Relaxed structures from a DFT study of these cases:
- interstitial O in MoSi2 (I4/mmm)
- a neutral Mo vacancy in MoSi2 (I4/mmm)
- O trapped at a vacancy of Mo in MoSi2 (I4/mmm)
- a neutral Si vacancy in MoSi2 (I4/mmm)
- O trapped at a vacancy of Si in MoSi2 (I4/mmm)
- O migration by the interstitial mechanism in MoSi2 (I4/mmm)

They can include metastable forms, forms that only their symmetry keeps from distorting, and reference structures, such as a clean host or a free molecule. Many lattices were held, and may come from another functional. Learned potentials proposed many of the starting structures, and made any amorphous part.

A supercell (64 Mo, 1 O and 127 Si atoms), relaxed in r2SCAN:
192
Lattice="12.8122 0 -7.8202 0 -12.8122 -7.8202 -12.8122 0 -7.8202" pbc="T T T"
Si 0.003 -12.811 -20.837
Si -0.002 -9.608 -20.833
Mo -1.604 -11.21 -19.55
Mo -4.798 -11.214 -19.549
Mo 1.59 -11.2 -19.526
Mo 4.816 -11.2 -19.526
Mo 1.599 -8.008 -19.548
Si -3.209 -9.614 -18.258
Si -0.003 -9.609 -18.252
Si 0.002 -6.401 -18.257
Si 3.203 -12.809 -18.247
Si 3.203 -9.611 -18.25
Si -7.986 -11.168 -16.921
Si -4.822 -11.222 -16.937
Si -1.606 -11.212 -16.929
Si 1.598 -11.209 -16.919
Si 4.807 -11.209 -16.919
Si 8.011 -11.212 -16.929
Si -4.804 -8.007 -16.928
Si -1.601 -8.008 -16.928
Si 1.601 -8.007 -16.926
Si 4.804 -8.007 -16.926
Si -1.598 -4.802 -16.93
Si 1.603 -4.79 -16.932
Mo -6.405 -9.605 -15.634
Mo -3.207 -9.609 -15.638
Mo -0.007 -9.605 -15.64
Mo 3.203 -9.602 -15.643
Mo 6.412 -9.605 -15.64
Mo -6.402 -6.408 -15.641
Mo -3.201 -6.405 -15.641
Mo 0 -6.408 -15.639
Mo 3.203 -6.399 -15.64
Mo 6.405 -6.408 -15.64
Mo -0.001 -3.208 -15.633
Mo -9.61 -12.758 -15.496
Si -4.812 -11.212 -14.352
Si 11.217 -11.212 -14.352
Si -4.802 -4.802 -14.352
Si -1.588 -4.792 -14.355
Si 1.598 -4.8 -14.353
Si 4.807 -4.8 -14.353
Si -1.592 -1.601 -14.356
Si 1.605 -1.593 -14.362
Si -11.197 -11.209 -14.319
Si -8.023 -11.209 -14.32
Si -1.601 -11.213 -14.349
Si 1.611 -11.224 -14.336
Si 4.794 -11.223 -14.336
Si 8.006 -11.213 -14.349
Si -8.006 -8.004 -14.348
Si -4.799 -8.004 -14.348
Si -1.6 -8.01 -14.348
Si 1.603 -8.01 -14.347
Si 4.802 -8.01 -14.347
Si 8.005 -8.009 -14.348
Si -6.41 -12.811 -13.017
Si -9.61 -9.603 -13.007
Si -6.405 -9.608 -13.013
Si -3.2 -9.614 -13.018
Si 0.02 -9.63 -13.017
Si 3.203 -9.621 -13.016
Si 6.385 -9.629 -13.017
Si 9.605 -9.614 -13.018
Si -9.61 -6.406 -13.023
Si -6.404 -6.407 -13.021
Si -3.201 -6.402 -13.021
Si 0.003 -6.409 -13.02
Si 3.203 -6.405 -13.02
Si 6.402 -6.408 -13.02
Si 9.606 -6.402 -13.021
Si -6.413 -3.195 -13.032
Si -3.203 -3.2 -13.022
Si 0.006 -3.196 -13.021
Si 3.203 -3.198 -13.018
Si 6.399 -3.196 -13.021
Si -3.205 -0.001 -13.021
Si 3.203 0 -12.985
Mo 1.558 -11.167 -11.756
Mo 4.848 -11.167 -11.756
Mo -7.953 -1.675 -11.799
Mo -4.804 -11.21 -11.73
Mo -1.61 -11.214 -11.729
Mo -8.006 -8.008 -11.728
Mo -4.802 -8.006 -11.728
Mo -1.604 -8.006 -11.73
Mo 1.603 -7.998 -11.728
Mo 4.802 -7.998 -11.728
Mo 8.009 -8.005 -11.73
Mo 11.207 -8.006 -11.728
Mo -11.212 -4.824 -11.737
Mo -8.007 -4.825 -11.737
Mo -4.804 -4.805 -11.731
Mo -1.604 -4.805 -11.73
Mo 1.601 -4.804 -11.73
Mo 4.804 -4.804 -11.731
Mo 8.009 -4.805 -11.73
Mo -4.796 -1.599 -11.733
Mo -1.602 -1.6 -11.732
Mo 1.597 -1.605 -11.718
Mo 4.808 -1.605 -11.718
Si -9.608 -3.215 -10.48
Si -6.485 -0.018 -10.451
Si 3.202 -9.691 -10.442
Si -6.404 -9.609 -10.432
Si -3.198 -9.614 -10.438
Si -0.008 -9.601 -10.443
Si 6.413 -9.601 -10.443
Si -9.61 -6.405 -10.44
Si -6.409 -6.401 -10.437
Si -3.203 -6.405 -10.44
Si 0.002 -6.408 -10.44
Si 3.203 -6.413 -10.443
Si 6.403 -6.408 -10.44
Si 9.608 -6.404 -10.439
Si -6.418 -3.198 -10.437
Si -3.212 -3.196 -10.44
Si -0.004 -3.203 -10.44
Si 3.203 -3.201 -10.437
Si 6.409 -3.203 -10.44
Si 9.617 -3.196 -10.44
Si -3.215 -0.003 -10.442
Si -0.001 0 -10.434
Si 6.406 0 -10.434
O -9.611 -0.476 -9.709
Si -11.054 -1.514 -9.21
Si -8.167 -1.512 -9.212
Si -1.585 -11.222 -9.117
Si 1.579 -11.168 -9.101
Si -4.806 -8.008 -9.108
Si -1.603 -8.007 -9.108
Si 1.611 -8.014 -9.117
Si 4.794 -8.014 -9.117
Si -8.01 -4.79 -9.112
Si -4.809 -4.802 -9.11
Si -1.606 -4.802 -9.112
Si 1.601 -4.804 -9.113
Si 4.804 -4.804 -9.113
Si 8.011 -4.802 -9.113
Si -4.837 -1.595 -9.116
Si -1.607 -1.6 -9.111
Si 1.598 -1.604 -9.105
Si 4.807 -1.604 -9.105
Si 8.012 -1.6 -9.111
Si 11.242 -1.595 -9.116
Mo -3.2 -9.609 -7.818
Mo -0.002 -9.605 -7.814
Mo 3.203 -9.588 -7.812
Mo -3.206 -6.405 -7.82
Mo -0.005 -6.408 -7.82
Mo 3.203 -6.407 -7.824
Mo -9.61 -3.195 -7.819
Mo -6.406 -3.208 -7.813
Mo -3.206 -3.201 -7.822
Mo -0.01 -3.211 -7.829
Mo 3.202 -3.213 -7.836
Mo 6.415 -3.211 -7.829
Mo 9.612 -3.201 -7.822
Mo -12.795 -0.003 -7.827
Mo -6.425 -0.003 -7.827
Mo -3.216 0 -7.823
Mo -0.01 0 -7.83
Mo 3.203 0.001 -7.808
Mo 6.416 0 -7.83
Mo 9.621 0 -7.823
Si -1.608 -8.004 -6.527
Si 1.599 -8.004 -6.528
Si -4.819 -4.792 -6.535
Si -1.605 -4.802 -6.532
Si 1.599 -4.806 -6.536
Si 4.807 -4.806 -6.536
Si -8.012 -1.593 -6.542
Si -4.816 -1.602 -6.536
Si -1.604 -1.601 -6.533
Si 1.608 -1.596 -6.53
Si 4.797 -1.597 -6.53
Si 8.009 -1.601 -6.533
Si -0.003 -6.407 -5.201
Si -3.204 -3.2 -5.201
Si 0.007 -3.194 -5.212
Si 3.202 -3.201 -5.22
Si -3.202 -0.001 -5.201
Si 0.012 0 -5.203
Si 6.393 0 -5.203
Si 3.204 -0.012 -5.104
Mo 1.547 -1.674 -3.978
Mo -1.603 -4.805 -3.911
Mo -4.805 -1.6 -3.912
Mo -1.611 -1.599 -3.913
Si 0.011 -3.198 -2.617
Si -3.192 -0.003 -2.622
Si 0.077 -0.017 -2.631

A supercell (64 Mo, 1 O and 127 Si atoms), relaxed in r2SCAN:
192
Lattice="12.8122 0 -7.8202 0 -12.8122 -7.8202 -12.8122 0 -7.8202" pbc="T T T"
Si 0 -9.61 -20.84
Mo -1.61 -11.21 -19.549
Mo 1.596 -11.206 -19.544
Si -3.208 -9.61 -18.26
Si -0.002 -9.607 -18.263
Si 3.203 -9.607 -18.264
Si 0 -6.402 -18.26
Si -8.071 -11.274 -16.938
Si -4.816 -11.213 -16.926
Si -1.605 -11.21 -16.93
Si 1.596 -11.205 -16.936
Si 4.81 -11.205 -16.936
Si 8.01 -11.21 -16.93
Si -4.809 -8.011 -16.928
Si -1.604 -8.006 -16.93
Si 1.6 -8.005 -16.93
Si 4.805 -8.005 -16.93
Si -1.598 -4.801 -16.928
Si 1.604 -4.794 -16.926
Mo -9.609 -9.593 -15.624
Mo -6.412 -9.614 -15.64
Mo -3.205 -9.61 -15.64
Mo -0.004 -9.606 -15.644
Mo 3.203 -9.615 -15.641
Mo 6.409 -9.606 -15.644
Mo -3.203 -6.406 -15.641
Mo 0.001 -6.405 -15.64
Mo 3.203 -6.411 -15.641
Mo 0.005 -3.198 -15.64
Mo 3.203 -3.219 -15.624
Mo -0.017 0 -15.624
Si -8.009 -11.212 -14.35
Si -1.604 -11.209 -14.354
Si 1.591 -11.2 -14.358
Si 4.814 -11.201 -14.358
Si 8.009 -11.21 -14.354
Si -4.81 -8.013 -14.354
Si -1.604 -8.006 -14.353
Si 1.6 -8.006 -14.354
Si 4.805 -8.006 -14.354
Si 8.01 -8.006 -14.353
Si -4.803 -4.807 -14.353
Si -1.597 -4.799 -14.354
Si -11.21 -11.212 -14.35
Si -4.806 -11.212 -14.35
Si 11.211 -11.212 -14.35
Si -8.01 -8.009 -14.35
Si 1.603 -4.803 -14.35
Si 4.803 -4.803 -14.35
Si -1.601 -1.6 -14.35
Si 1.602 -1.601 -14.35
Si -9.61 -9.611 -13.016
Si -6.407 -9.61 -13.02
Si -3.203 -9.608 -13.019
Si 0.001 -9.61 -13.026
Si 3.203 -9.601 -13.027
Si 6.405 -9.61 -13.026
Si 9.608 -9.608 -13.019
Si -9.61 -6.404 -13.018
Si -6.406 -6.406 -13.019
Si -3.204 -6.406 -13.019
Si -0.001 -6.407 -13.019
Si 3.203 -6.409 -13.018
Si 6.407 -6.407 -13.019
Si 9.609 -6.406 -13.019
Si -6.407 -3.202 -13.026
Si -3.204 -3.204 -13.019
Si 0 -3.202 -13.02
Si 3.203 -3.202 -13.016
Si 6.405 -3.203 -13.02
Si -3.206 0 -13.018
Si 0.001 0 -13.016
Si 3.203 0 -13.026
Mo -8.003 -11.206 -11.723
Mo -4.797 -11.21 -11.729
Mo -1.588 -11.211 -11.733
Mo 1.604 -11.213 -11.729
Mo 4.803 -11.213 -11.729
Mo 7.994 -11.211 -11.733
Mo -11.212 -8 -11.728
Mo -8.007 -8 -11.729
Mo -4.803 -8.006 -11.73
Mo -1.598 -8.012 -11.73
Mo 1.601 -8.021 -11.733
Mo 4.804 -8.021 -11.733
Mo 8.003 -8.012 -11.73
Mo 11.209 -8.006 -11.73
Mo -8.008 -4.791 -11.733
Mo -4.809 -4.801 -11.73
Mo -1.604 -4.806 -11.73
Mo 1.6 -4.813 -11.729
Mo 4.805 -4.813 -11.729
Mo 8.009 -4.806 -11.73
Mo -4.819 -1.602 -11.733
Mo -1.61 -1.602 -11.729
Mo 1.596 -1.606 -11.723
Mo 4.809 -1.606 -11.723
O 3.205 -12.81 -11.381
Si 3.203 0 -10.453
Si -6.405 -9.607 -10.443
Si -3.199 -9.61 -10.44
Si 0.015 -9.624 -10.438
Si 3.203 -9.615 -10.415
Si 6.39 -9.624 -10.438
Si -9.61 -6.402 -10.439
Si -6.407 -6.402 -10.44
Si -3.203 -6.406 -10.441
Si 0 -6.41 -10.44
Si 3.203 -6.41 -10.439
Si 6.405 -6.41 -10.44
Si 9.609 -6.406 -10.441
Si -9.61 -3.197 -10.415
Si -6.422 -3.188 -10.438
Si -3.208 -3.203 -10.44
Si -0.002 -3.205 -10.443
Si 3.203 -3.205 -10.443
Si 6.408 -3.205 -10.443
Si 9.613 -3.202 -10.44
Si -6.412 0 -10.415
Si -3.207 0 -10.439
Si -0.002 0 -10.443
Si 6.407 0 -10.443
Si 1.663 -11.274 -9.118
Si -1.591 -11.213 -9.106
Si -4.803 -8.006 -9.11
Si -1.598 -8.012 -9.108
Si 1.604 -8.019 -9.106
Si 4.802 -8.019 -9.106
Si -8.011 -4.793 -9.106
Si -4.809 -4.801 -9.108
Si -1.604 -4.807 -9.11
Si 1.6 -4.808 -9.11
Si 4.805 -4.808 -9.11
Si 8.009 -4.806 -9.11
Si -4.816 -1.599 -9.106
Si -1.605 -1.602 -9.11
Si 1.596 -1.607 -9.116
Si 4.809 -1.607 -9.116
Si 8.01 -1.602 -9.11
Si 11.221 -1.599 -9.106
Si -11.148 -1.54 -9.118
Si -8.071 -1.538 -9.118
Mo -3.202 -9.61 -7.82
Mo 0.005 -9.614 -7.82
Mo -6.407 -6.405 -7.82
Mo -3.203 -6.406 -7.821
Mo 0.001 -6.407 -7.82
Mo 3.203 -6.401 -7.821
Mo 6.405 -6.407 -7.82
Mo -6.412 -3.198 -7.82
Mo -3.205 -3.202 -7.82
Mo -0.004 -3.206 -7.824
Mo 3.203 -3.197 -7.821
Mo 6.409 -3.206 -7.824
Mo 9.61 -3.202 -7.82
Mo -9.61 0 -7.755
Mo -6.391 0 -7.804
Mo -3.198 0 -7.821
Mo 0.005 0 -7.821
Mo 3.203 0 -7.847
Mo 6.4 0 -7.821
Mo 9.604 0 -7.821
Si -1.597 -8.013 -6.534
Si 1.603 -8.009 -6.53
Si -4.81 -4.799 -6.534
Si -1.604 -4.807 -6.532
Si 1.6 -4.807 -6.534
Si 4.806 -4.806 -6.534
Si -8.009 -1.601 -6.53
Si -4.806 -1.6 -6.53
Si -1.604 -1.603 -6.534
Si 1.591 -1.612 -6.538
Si 4.815 -1.612 -6.538
Si 8.009 -1.603 -6.534
Si 3.202 -0.002 -5.338
Si -0.001 -6.406 -5.199
Si -3.203 -3.204 -5.199
Si 0.001 -3.202 -5.206
Si 3.203 -3.212 -5.207
Si -6.408 0 -5.196
Si -3.201 0 -5.198
Si -0.009 0 -5.207
Si 6.414 0 -5.207
Mo -1.598 -4.801 -3.909
Mo 1.601 -4.791 -3.912
Mo -4.797 -1.602 -3.908
Mo -1.588 -1.602 -3.912
Mo 1.604 -1.599 -3.909
Mo 4.802 -1.599 -3.909
Si 0.015 -3.188 -2.618
Si -3.2 0 -2.619
Si 0.005 0 -2.595
